{"compound": "gaseous AlH2(OtBu)", "system": "name: (tert-butoxo)dihydridoaluminium", "method": "CCSD(T)//ωB97X-D3(BJ)", "remark": "not checked against measurements", "IE_v [eV]": 10.22, "adiabatic ionization energy (AIE) [eV]": 9.46}
{"compound": "gaseous SbH2F", "system": "name: fluorodihydridoantimony", "method": "B2GP-PLYP-D3(BJ)//ωB97X-D3(BJ)", "remark": "not checked against measurements", "IE_v [eV]": 10.27, "adiabatic ionization energy (AIE) including structural rearrangement of the cation [eV]": 9.27, "adiabatic electron affinity (EA_a) [eV]": 0.31, "vertical photodetachment energy of the anion [eV]": 1.81}
{"compound": "gaseous SeCl(NH2)", "system": "name: amidochloroselenium", "method": "ωB97M-V//ωB97X-D3(BJ)", "remark": "not checked against measurements", "IE_v [eV]": 9.12, "adiabatic ionization energy (AIE) [eV]": 8.70, "EA (adiabatic, anion made up of loosely associated fragments) [eV]": 1.76}
{"compound": "gaseous CHClBrI", "system": "name: bromochloroiodomethane", "method": "ωB97M-V//ωB97X-D3(BJ)", "IE_v [eV]": 9.72}
{"compound": "gaseous Rh(O2CH)2", "system": "name: bis(formato)rhodium", "method": "PBE0-D3(BJ)//ωB97X-D3(BJ)", "remark": "not checked against measurements", "IE_v [eV]": 9.28, "vertical first electron affinity [eV]": 1.73, "adiabatic electron affinity (EA_a) [eV]": 1.84, "vertical photodetachment energy of the anion [eV]": 2.06}
{"compound": "gaseous TaEtCl2", "system": "name: dichloro(ethyl)tantalum", "method": "CCSD(T)//ωB97X-D3(BJ)", "remark": "not checked against measurements; a ground state's spin is unsure", "IE_v [eV]": 7.35, "adiabatic ionization energy (AIE) including structural rearrangement of the cation [eV]": 6.67, "vertical first electron affinity [eV]": 1.09, "adiabatic electron affinity (EA_a) [eV]": 1.19, "vertical photodetachment energy of the anion [eV]": 1.36}
{"compound": "gaseous GaHEt", "system": "name: ethylhydridogallium", "method": "B2GP-PLYP-D3(BJ)//ωB97X-D3(BJ)", "remark": "not checked against measurements", "IE_v [eV]": 7.26, "adiabatic ionization energy (AIE) [eV]": 6.28, "vertical first electron affinity [eV]": 0.58, "adiabatic electron affinity (EA_a) [eV]": 1.00, "vertical photodetachment energy of the anion [eV]": 1.31}
{"compound": "gaseous ZnMe(CH2tBu)", "system": "name: methyl(neopentyl)zinc", "method": "r²SCAN-D4//ωB97X-D3(BJ)", "remark": "this method's mean absolute error is over its lab check's limit", "IE_v [eV]": 8.50}
{"compound": "gaseous AlH2(NEt2)", "system": "name: (diethylamido)dihydridoaluminium", "method": "CCSD(T)//ωB97X-D3(BJ)", "IE_v [eV]": 8.46}
{"compound": "gaseous ZrCl3(NMe2)", "system": "name: trichloro(dimethylamido)zirconium", "method": "B2GP-PLYP-D3(BJ)//ωB97X-D3(BJ)", "remark": "not checked against measurements", "IE_v [eV]": 9.26, "vertical first electron affinity [eV]": 0.30, "adiabatic electron affinity (EA_a) [eV]": 0.92, "vertical photodetachment energy of the anion [eV]": 1.52}
{"compound": "gaseous PhSH", "system": "name: benzenethiol", "method": "PBE0-D3(BJ)//ωB97X-D3(BJ)", "IE_v [eV]": 8.19, "adiabatic ionization energy (AIE) [eV]": 8.09}
{"compound": "gaseous SnH(NH2)2", "system": "name: diamidohydridotin", "method": "ωB97M-V//ωB97X-D3(BJ)", "remark": "not checked against measurements", "IE_v [eV]": 7.56, "adiabatic ionization energy (AIE) [eV]": 6.61, "vertical first electron affinity [eV]": 1.12, "adiabatic electron affinity (EA_a) [eV]": 1.87, "vertical photodetachment energy of the anion [eV]": 2.60}